Simulation summary

| formula | symmetry | case | method | remark | result |
|---|---|---|---|---|---|
| bare Ir(111) | - | ordered monolayer of the phosphonic acid C11H25O4P (R-PO(OH)2 → RPO3H* + ½ H2, R = 11-hydroxyundecyl), 4.49 molecules per nm², 2 per cell | optB88-vdW on rev-vdW-DF2 geometries | not checked against measurements; a thicker slab probably binds a little more strongly | reaction energy per molecule relative to the uncoated surface and gas-phase molecules (negative = favorable) -2.64 eV |
| rutile TiO2 | P42/mnm | F on O's site next to F on O's site, charge +1, spin 1/2, about C1 symmetry, nucleus: Ti with 6 O at 1.86 to 2.03 Å, 2.87 Å from the atom with the most spin | HSE06 | hardly checked against measurements for such a metal; this charge is never the stable one; much of the isotropic part may be the PAW potential's error; the orbital term is left out, and may be large | A_iso(⁴⁷Ti) 1.50 MHz |
| previously adsorbate-free (111) face of Cu2O loaded with 14.5 HCl per square nanometer | - | removal of one surface atom as H2O(g), 1.24 nm² cell | r2SCAN+rVV10 | not checked against measurements; a rebuilt layer, which a real surface needn't reach; an upper bound | removal energy of the most easily removed site found, with surface species providing any ligands 0.83 eV |
| amorphous In2O3 (a-In2O3) | - | O atom (of a hydroxyl; neighbours In at 2.19 Å (which has 5 O), In at 2.31 Å (6 O), In at 2.47 Å (5 O); H at 0.974 Å; 0.97 Å from the defect) at interstitial H (charge +1; as a hydroxyl; nearest metals In at 2.6 Å, In at 2.7 Å, In at 3.1 Å, In at 3.3 Å and In at 3.4 Å) | LAK with a full core hole on r2SCAN geometries | such values missed their lab check; a learned potential made the glass; includes a lasting rearrangement of the glass | oxygen K-edge absorption threshold shift ΔE relative to the same atom in the absence of the defect 2.31 eV; shift of the intensity-weighted mean energy of the O K-edge absorption vs. the same atom with the defect absent 0.88 eV |
| interstitial H near the interface of SiO2 on relaxed Si0.25Ge0.75(001) | - | 8.7 Å into the Si0.25Ge0.75 from interface 1, bonded to 1 Ge + 1 Si at charge +1, bonded to 1 Si at charge -1 | HSE06 | one site in one model; a metastable level; its depth differs with its charge; this method missed its lab check; includes rebonding | ε_vert(-1→0) − E_VBM(Si0.25Ge0.75) -0.08 eV; lattice relaxation energy following the vertical -1 → 0 transition 0.29 eV; ΔQ (0/-1) 7.7 amu^½ Å |
| amorphous 3:1:2 indium-gallium-zinc oxide | - | Ga atom (bonded to 4 O; 2.62 Å from the defect) at an O vacancy with one H 2.1 Å away (charge -1; as H on metal; the missing O was bonded to 3 In; the metals nearest to the vacant site are In at 1.8 Å, In at 2.1 Å, In at 2.5 Å, In at 3.7 Å and In at 3.7 Å) | HSE06 on r2SCAN geometries | such values missed their lab check; a learned potential made the glass; the structure isn't a minimum in HSE06; it may ionize in a larger cell; metals trap two of the electrons, and in HSE06 such forms are almost never as stable as charge +1; the sign means little, as η is near 1 | quadrupole interaction constant C_Q of the ⁷¹Ga nucleus -14.5 MHz |
| clean NiSi(010) slab (Miller indices referred to the Pnma cell with b shortest) | - | C atom (bonded to H, 2 C and Mg; one of 5 alike) of adsorbed MgCp2 (with a ligand detached from its metal), coverage 0.89 per nm² | RPBE ΔSCF on r2SCAN+rVV10 geometries | not checked against measurements; the thin slab distorts; the surface is metastable, as it has a lower form; partly dissociated, with a bond stretched by over 18%; at best metastable, as a reacted form is lower; a charge-transfer final state, so the main line may lie higher | core-level C 1s binding-energy shift (relative to C bonded to H, 2 C and Mg in gaseous MgCp2, after adding the adsorbate-free surface's work function) -1.00 eV |
| w-AlN | - | Si_Al–Si_Al complex, charge 0 | r²SCAN | - | QTAIM charge of a single Al atom 3.6 Å away from the defect centre 2.40 e; average Bader charge of 2 Al atoms 3.7 Å from the defect center 2.39 e; average Bader charge of 2 Al atoms 4.2 Å from the defect center 2.40 e; QTAIM charge of a single N atom 4.3 Å away from the defect centre -2.40 e; QTAIM charge of a single Al atom 4.4 Å away from the defect centre 2.40 e; QTAIM charge of a single Al atom 6.1 Å away from the defect centre 2.40 e |